Simulation summary

crystal; symmetry; case; method; remark; eigenvalue of the ¹³⁹La hyperfine interaction tensor with the smallest absolute value [MHz]; ¹³⁹La A-tensor principal component (intermediate in magnitude) [MHz]; principal ¹³⁹La hyperfine coupling of largest magnitude [MHz]
hexagonal La2O3; P-3m1, No. 164; La-site vacancy adjacent to Hf on the La site, charge -1, spin 1/2, about C1 symmetry, nucleus: La with 8 O at 2.38 to 2.89 Å, 2.79 Å from the atom with the most spin; HSE06; "this charge is never the stable one; not fully relaxed; the isotropic part lacks core polarization"; -16.2; -17.6; -20.8